DFT results

Task: estimate the r2SCAN on r2SCAN+rVV10 geometries result for a substrate-free HfO₂ film with a thickness of 6 cation layers, cut parallel to the (100) plane of the polar Pca21 crystal (polar axis: c, supercell: 1×2 (51 Å²), surfaces: bare, defects per supercell: 2 Sm_Hf + 1 V_O, dopant position: outermost cation layer) (remark: not checked against measurements; the doped film is only metastable).
Answer: solution energy of samarium for host + bixbyite Sm₂O₃ → Sm-doped host + monoclinic HfO₂ -0.024 eV per Sm and doping-induced change in the vacuum level difference (dopant-side surface minus opposite surface) -1.46 eV